Simulation summary

Within vdW-DF-cx, rhombohedral ZnTlN₃O₆ (No. 146) (remark: doubtful) is found to have a hole mass (harmonic mean over directions) of 1.554 m_e.

monoclinic ordered Sn₀.₅Ge₀.₅S₀.₅Te₀.₅ (No. 6) (-3% [010] uniaxial strain) was studied in TPSS (remark: doubtful: the gap is so narrow that the bands may be inverted), where its hole mass (harmonic mean over directions) equals 0.316 m_e.

Within HLE16, monoclinic Mg₂Pb₅S₅Se₂ (No. 8) is found to have a hole mass (harmonic mean over directions) of 0.376 m_e.

Within DFT-PBEsol, KRbCd2Co2Cl12 (C2) (remark: doubtful) is found to have a hole mass (harmonic mean over directions) of 4.861 m_e.

RuO4 (C2/c) (-1% biaxial strain in the (001) plane) was studied in rev-vdW-DF2 (remark: doubtful), where its hole mass (harmonic mean over directions) equals 4.411 m_e.

tetragonal BaLa₂Nb₂O₉ (No. 139) was studied in rMS-RPBEl, where its hole mass (harmonic mean over directions) equals 1.668 m_e.

Within r2SCAN+D3(BJ), triclinic Hg₃GeO₄ (No. 1) ((100)-plane biaxial strain: +1.5%, cell clamped out of plane) (remark: doubtful) is found to have a hole mass (harmonic mean over directions) of 1.184 m_e.

Ga4AlP5 (R3m) (+0.8% biaxial strain in the (0001) plane) was studied in DFT (LDA), where its hole mass (harmonic mean over directions) equals 0.235 m_e.

Within optB86b-vdW, triclinic C₁₈H₈B₂N₄O₄ (No. 2) (at 3 GPa) (remark: doubtful) is found to have a hole mass (harmonic mean over directions) of 0.877 m_e.

monoclinic C₈H₆Te₂ (No. 14) was studied in HSE06+D3 (remark: doubtful), where its hole mass (harmonic mean over directions) equals 1.512 m_e.

Within TASK, YVSe4 (I41/a) is found to have a hole mass (harmonic mean over directions) of 1.346 m_e.

Within DFT-PBEsol, K6GaBAs4 (C2) is found to have a hole mass (harmonic mean over directions) of 1.209 m_e.